DFT results

With r²SCAN, we obtain for BaHg2O2Cl2 in P4/mbm an electrons per atom (filled shells, Ba 5p) of 5.9, a band centre from the valence band top (filled shells, Ba 5p) of -10.72 eV, an electrons per atom (filled shells, Hg 5d) of 9.8, a band centre from the valence band top (filled shells, Hg 5d) of -5.36 eV, an electrons per atom (filled shells, O 2p) of 5.2 and a band centre from the valence band top (filled shells, O 2p) of -2.11 eV.

With r²SCAN, we obtain for BaBi2Nb2O9 in Cmc21 an electrons per atom (filled shells, Nb 4d) of 2.6, a band centre from the valence band top (filled shells, Nb 4d) of -3.52 eV, an electrons per atom (filled shells, O 2p) of 5.0 and a band centre from the valence band top (filled shells, O 2p) of -2.14 eV.

Calculations on LaFeO2(O2) in P-1 with r2SCAN+U yield an electrons per atom (filled shells, La 5d) of 1.1, a band centre from the valence band top (filled shells, La 5d) of -2.85 eV, an electrons per atom (filled shells, La 4f) of 0.2, a band centre from the valence band top (filled shells, La 4f) of -1.70 eV, an electrons per atom (filled shells, Fe 3d) of 6.0 and a band centre from the valence band top (filled shells, Fe 3d) of -3.39 eV.

With r²SCAN, we obtain for CuAgZn6 in Pmm2 an electrons per atom (filled shells, Cu 3d) of 9.8, a band centre from the Fermi level (filled shells, Cu 3d) of -3.45 eV, an electrons per atom (filled shells, Ag 4d) of 9.8, a band centre from the Fermi level (filled shells, Ag 4d) of -5.74 eV, an electrons per atom (filled shells, Zn 3d) of 10 and a band centre from the Fermi level (filled shells, Zn 3d) of -7.93 eV.

With r²SCAN, we obtain for SrZn(AsO4)(OH) in P212121 an electrons per atom (filled shells, Zn 3d) of 9.9, a band centre from the valence band top (filled shells, Zn 3d) of -4.16 eV, an electrons per atom (filled shells, H 1s) of 0.3, a band centre from the valence band top (filled shells, H 1s) of -6.26 eV, an electrons per atom (filled shells, As 4s) of 0.5 and a band centre from the valence band top (filled shells, As 4s) of -8.59 eV.

With r²SCAN, we obtain for Sc4CoIr2Zn in R-3m an electrons per atom (filled shells, Sc 3d) of 2.0, a band centre from the Fermi level (filled shells, Sc 3d) of -2.29 eV, an electrons per atom (filled shells, Co 3d) of 7.9, a band centre from the Fermi level (filled shells, Co 3d) of -1.93 eV, an electrons per atom (filled shells, Ir 5d) of 8.1 and a band centre from the Fermi level (filled shells, Ir 5d) of -2.93 eV.

With r²SCAN, we obtain for YVGe3 in P63/mmc an electrons per atom (filled shells, Y 4d) of 2.1, a band centre from the Fermi level (filled shells, Y 4d) of -3.38 eV, an electrons per atom (filled shells, V 3d) of 4.1, a band centre from the Fermi level (filled shells, V 3d) of -1.71 eV, an electrons per atom (filled shells, Ge 4s) of 1.4 and a band centre from the Fermi level (filled shells, Ge 4s) of -8.98 eV.

Calculations on V2MnCoIr2Al2 in P-4m2 with r²SCAN yield an electrons per atom (filled shells, V 3d) of 3.9, a band centre from the Fermi level (filled shells, V 3d) of -2.62 eV, an electrons per atom (filled shells, Mn 3d) of 5.8, a band centre from the Fermi level (filled shells, Mn 3d) of -2.59 eV, an electrons per atom (filled shells, Co 3d) of 7.8 and a band centre from the Fermi level (filled shells, Co 3d) of -2.44 eV.